Simulation summary

Within EAM (force field), L10 NiFe (uniaxial strain ε = -1.5% along [100]) is found to have a strain energy of 1.879 meV atom⁻¹ and an applied uniaxial stress (σ > 0 for tension) of -4.010 GPa.
Within SCAN+rVV10, Hf2NiAl (Pmm2, No. 25) is found to have an atomic volume of 16.9 A^3/atom.
Within rMGGAC, TlSbF6 (C2/m, No. 12) is found to have a calculated energy band gap of 4.27 eV.
Within PET-OMat-S (machine-learned potential), Cu3In (P63/mmc) is found to have an atomic volume of 14.2 A^3/atom.